{"formula": "gamma-TaNO (100)", "case": "6.2 Å thin film", "xc": "MS2", "electron affinity [eV]": 4.94}